PBE run on rhombohedral BaTiO3, neutral Ba vacancy (VBa), under -1.6% of biaxial strain in the (0001) plane, 35-atom cell finished: theoretical widest gap near the Fermi level = 2.388 eV, theoretical gap between filled and empty levels = 0.000 eV; vs experimental value: BaTiO3 (P4mm): band gap 3.3 eV (n-type)